At the SevenNet-0 (machine-learned potential) level, In5P2As2Sb in R3m shows a shear modulus (VRH average) of 15.67 GPa, an E_Hill of 41.80 GPa, an elastic stiffness constant C11 of 63.78 GPa, an elastic stiffness constant C12 of 30.51 GPa, an elastic stiffness constant C13 of 29.64 GPa and an elastic stiffness constant C33 of 70.46 GPa. At the r2SCAN level, the Ni-Ag-Cu-Ga compound Ni2Ag3Cu2Ga in Pmmm, orthorhombic (under an applied pressure of 12 GPa) shows a calculated energy band gap of 0.0 eV. According to r2SCAN+D3(BJ), Pt3TeSe5 in P3m1, trigonal (+2.4% (0001) biaxial strain) has an out-of-plane strain ε_⊥ for the (0001) orientation of -4.721 %. According to r2SCAN+D3(BJ)-ATM, Sc3GaO6 in R3 (at 10 GPa) has a harmonic mean of the directional hole effective masses of 1.189 mₑ. At the SevenNet-l3i5 (machine-learned potential) level, barium titanium oxide (BaTiO3) in Amm2, orthorhombic ((100) in-plane biaxial strain of +2.4%, no out-of-plane cell relaxation) shows a ΔE vs. the undeformed cell of 7.618 meV atom⁻¹ and a half-trace of the in-plane stress tensor (compression negative) of 3.476 GPa. At the PBEsol level, Rb4NCl in C2/m, monoclinic (-3.6% (001) biaxial strain) shows a cell volume per atom of 43 Å³ per atom. According to MACE-MPA-0 (machine-learned potential), tin zinc telluride (SnZnTe2) in Cm, monoclinic (remark: without LO-TO splitting) has an ω_max(Γ) of 138 1/cm. At the PBE level, palladium nickel silicide (PdNiSi2) in P2_1/m, monoclinic (+2% (001) biaxial strain) shows a cell parameter a of 5.527 Å, a b lattice parameter of 3.481 Å, a c of 5.801 Å, a density ρ of 6.585 g/cc, an average nearest-neighbor distance ⟨d_NN⟩ of 2.356 Å and a shortest Pd–X distance (X in the first shell) of 2.454 Å. At the PET-OMAD-S (machine-learned potential) level, Li3Ag3PAs in P3m1, trigonal (uniaxially strained by +1% along [0001]) shows a cell volume per atom of 16 Å³ per atom. At the rev-vdW-DF2 level, PbGeS2 in Pmc2_1, orthorhombic shows a cell parameter a of 3.924 Å, a b lattice parameter of 4.275 Å, a c of 11.12 Å, a density ρ of 6.123 g/cc, an average nearest-neighbor distance ⟨d_NN⟩ of 2.510 Å and a shortest S–X distance (X in the first shell) of 2.360 Å. At the PBE+D3(BJ) level, ZnSnPAs in I2_12_12_1, orthorhombic shows a calculated energy band gap of 0.2 eV. According to r2SCAN, SrCr2P2O10 in Fddd has a largest single-site spin moment (m_max) of 2.420 μ_B. At the PBEsol level, Li3Zr2Ir3B in R3m (-2.25% uniaxial strain along [0001], other dimensions held) shows an average nearest-neighbor distance ⟨d_NN⟩ of 2.205 Å, a shortest Zr–X distance (X in the first shell) of 2.533 Å and a distance from Zr to its farthest first-shell neighbor of 2.886 Å. At the PBE+D3(BJ) level, HfSSe in P3m1, trigonal (-1.2% (0001) biaxial strain) shows a cell parameter a of 3.616 Å, a c of 5.939 Å, a density ρ of 7.148 g/cc, an average nearest-neighbor distance ⟨d_NN⟩ of 2.574 Å, a shortest S–X distance (X in the first shell) of 2.531 Å and a distance from S to its farthest first-shell neighbor of 2.531 Å. According to HSE06, a sheet of InS (-2.4% uniaxial strain along a shortest lattice vector) has a calculated energy band gap of 3.0 eV. According to GLLB-SC, Na2Li2OSe in R3m, rhombohedral (under an applied pressure of 6 GPa) has a calculated minimum direct energy gap of 4.418 eV.